compound	symmetry	method	net magnetization [Bohr magnetons per atom]
RbMnO2 (rubidium manganese oxide)	Pnma	DFT (r2SCAN)	1.00
Lu2BiO3F3	Cm	hybrid DFT (HSE06)	0.00
CeFeSi (cerium iron silicide)	I41md	DFT (r2SCAN)	0.50
Fr2HfCl6 (francium hafnium chloride)	Fm-3m	HSEsol	0.00
La5Lu3Hf8O28 (lanthanum lutetium hafnium oxide)	Pm	r²SCANh	0.00
HgBe2O3 (mercury beryllium oxide)	Cmmm	DFT (r2SCAN)	0.00
Ge2SeS	Pm	r²SCAN+D4	0.00
CaPtSiH	P4/nmm	DFT (r2SCAN)	0.00
Mn4Co4N (manganese cobalt nitride)	I4/mmm	DFT (r2SCAN)	2.00
OsO3 (osmium(VI) oxide)	P6/mmm	DFT (r2SCAN)	0.00
CaGaGe (calcium gallium germanide)	P63/mmc	DFT (r2SCAN)	0.00
Rb3Fe2Cl9 (rubidium iron chloride)	P63mc	HSE06+D3	0.00
Th3MnAl3Ge2 (thorium manganese aluminum germanide)	P-62m	DFT-PBE	0.00
CsTaTe2 (cesium tantalum telluride)	P21/m	DFT (r2SCAN)	0.00
TiCrBe2 intermetallic	P4/mmm	DFT (r2SCAN)	0.36
V3Re5B4	P1	DFT (r2SCAN)	0.00